First-principles data

zinc blende AlN with Ga on 66.7% of the cation sites, stress-free, one quasi-random Ga32Al16N48 cell; LDA (remark: not checked against measurements); energy difference from the wurtzite phase, E − E_wurtzite: 17.0 meV per formula unit
layered hexagonal GaN co-doped with 12.5 cat% Ca and 12.5 cat% Zr, held flat, stress-free, one quasi-random Ga36Ca6Zr6N48 cell; LDA (remark: not checked against measurements); energy difference from the wurtzite phase, E − E_wurtzite: 259.5 meV per formula unit
Zn/Nb co-doped rocksalt GaN with 16.7% Zn and 8.33% Nb on the cation sites, stress-free, one quasi-random Ga36Zn8Nb4N48 cell; PBEsol (remark: the same calculation in r2SCAN+rVV10 missed its lab check); energy difference from the wurtzite phase, E − E_wurtzite: 657.9 meV per formula unit
layered hexagonal GaN co-doped with 8.33 cat% Ca and 8.33 cat% Zr, held flat, stress-free, one quasi-random Ga40Ca4Zr4N48 cell; r²SCAN (remark: not checked against measurements); energy difference from the wurtzite phase, E − E_wurtzite: 348.3 meV per formula unit
layered hexagonal (held flat) ZnO with uncompensated vacancies on 4.17% of the O sites, stress-free, Zn48O46 cell; r²SCAN (remark: not checked against measurements); energy difference from the wurtzite phase, E − E_wurtzite: 127.5 meV per formula unit
calcium and tantalum co-doped zinc blende AlN, 4.17 at.% Ca and 2.08 at.% Ta on the cation sublattice, stress-free, one quasi-random Al45Ca2TaN48 cell; r2SCAN+rVV10 (remark: not checked against measurements); energy difference from the wurtzite phase, E − E_wurtzite: 68.2 meV per formula unit
rock salt AlN with Sc on 25% of the cation sites, stress-free, one quasi-random Al36Sc12N48 cell; r2SCAN+rVV10 (remark: this method missed its lab check); energy difference from the wurtzite phase, E − E_wurtzite: 122.8 meV per formula unit
layered hexagonal polymorph of Zn0.67Mg0.33O (kept unbuckled) with sodium on 4.17% of the metal sites and 2.08% of the oxygen sites vacant for charge balance, stress-free, one quasi-random Zn30Mg16Na2O47 cell; HSE06 on r2SCAN+rVV10 geometries (remark: not checked against measurements); energy difference from the wurtzite phase, E − E_wurtzite: 50.9 meV per formula unit
sphalerite-structure Ga0.75Sc0.25N:In (12.5 at.% of cations), stress-free, one quasi-random Ga30Sc12In6N48 cell; HSE06 on r2SCAN+rVV10 geometries (remark: not checked against measurements); energy difference from the wurtzite phase, E − E_wurtzite: 55.0 meV per formula unit
Y-doped layered hexagonal GaN (41.7% of cation sites, layers held flat), stress-free, one quasi-random Ga28Y20N48 cell; PBEsol (remark: not checked against measurements); energy difference from the wurtzite phase, E − E_wurtzite: 159.7 meV per formula unit
layered hexagonal AlN co-doped with 12.5 cat% Zn and 4.17 cat% Mo, held flat, stress-free, one quasi-random Al40Zn6Mo2N48 cell; HSE06 on r2SCAN+rVV10 geometries (remark: not checked against measurements; a structure has almost no gap, so the k-mesh may be too coarse); energy difference from the wurtzite phase, E − E_wurtzite: 188.3 meV per formula unit
sphalerite-structure Al0.83Sc0.17N:La (16.7 at.% of cations), stress-free, one quasi-random Al32Sc8La8N48 cell; LDA (remark: not checked against measurements); energy difference from the wurtzite phase, E − E_wurtzite: 67.5 meV per formula unit
zinc and zirconium co-doped zinc blende GaN, 8.33 at.% Zn and 8.33 at.% Zr on the cation sublattice, stress-free, one quasi-random Ga40Zn4Zr4N48 cell; LDA (remark: not checked against measurements); energy difference from the wurtzite phase, E − E_wurtzite: 6.0 meV per formula unit
Zn/Ta co-doped rocksalt GaN with 4.17% Zn and 2.08% Ta on the cation sites, stress-free, one quasi-random Ga45Zn2TaN48 cell; HSE06 on r2SCAN+rVV10 geometries (remark: the same calculation in r2SCAN+rVV10 missed its lab check); energy difference from the wurtzite phase, E − E_wurtzite: 891.9 meV per formula unit
magnesium and hafnium co-doped zinc blende AlN, 16.7 at.% Mg and 16.7 at.% Hf on the cation sublattice, stress-free, one quasi-random Al32Mg8Hf8N48 cell; r²SCAN (remark: not checked against measurements); energy difference from the wurtzite phase, E − E_wurtzite: 57.9 meV per formula unit
rock salt Al0.67Sc0.33N with Mg on 8.33% of the cation sites and Hf on 8.33% of the cation sites, stress-free, one quasi-random Al24Sc16Hf4Mg4N48 cell; r2SCAN+rVV10 (remark: this method missed its lab check); energy difference from the wurtzite phase, E − E_wurtzite: 1.4 meV per formula unit
layered hexagonal polymorph of GaN (kept unbuckled) with beryllium on 6.25% of the metal sites and 2.08% of the nitrogen sites vacant for charge balance, stress-free, one quasi-random Ga45Be3N47 cell; r²SCAN (remark: not checked against measurements); energy difference from the wurtzite phase, E − E_wurtzite: 452.2 meV per formula unit
Er-doped layered hexagonal GaN (41.7% of cation sites, layers held flat), stress-free, one quasi-random Ga28Er20N48 cell; PBEsol (remark: not checked against measurements); energy difference from the wurtzite phase, E − E_wurtzite: 165.7 meV per formula unit
planar-constrained hexagonal h-Al0.67Sc0.33N doped with Ti on 12.5% of cation sites and charge-balanced by 4.17% cation vacancies, stress-free, one quasi-random Al24Sc16Ti6N48 cell; r²SCAN (remark: not checked against measurements); energy difference from the wurtzite phase, E − E_wurtzite: 19.8 meV per formula unit
layered hexagonal AlN co-doped with 25 cat% Ca and 25 cat% Si, held flat, stress-free, one quasi-random Al24Ca12Si12N48 cell; r2SCAN+rVV10 (remark: not checked against measurements); energy difference from the wurtzite phase, E − E_wurtzite: 318.6 meV per formula unit
Er-doped layered hexagonal GaN (16.7% of cation sites, layers held flat), stress-free, one quasi-random Ga40Er8N48 cell; r²SCAN (remark: not checked against measurements); energy difference from the wurtzite phase, E − E_wurtzite: 365.8 meV per formula unit
rock salt AlN with Ca on 16.7% of the cation sites and Ta on 8.33% of the cation sites, stress-free, one quasi-random Al36Ca8Ta4N48 cell; r²SCAN (remark: the same calculation in r2SCAN+rVV10 missed its lab check); energy difference from the wurtzite phase, E − E_wurtzite: 301.7 meV per formula unit
Mg/Si co-doped rocksalt AlN with 8.33% Mg and 8.33% Si on the cation sites, stress-free, one quasi-random Al40Mg4Si4N48 cell; r²SCAN (remark: the same calculation in r2SCAN+rVV10 missed its lab check); energy difference from the wurtzite phase, E − E_wurtzite: 334.1 meV per formula unit
layered hexagonal ZnO co-doped with 8.33 cat% Li and 8.33 cat% Ga, held flat, stress-free, one quasi-random Zn40Li4Ga4O48 cell; r2SCAN+rVV10 (remark: not checked against measurements); energy difference from the wurtzite phase, E − E_wurtzite: 70.8 meV per formula unit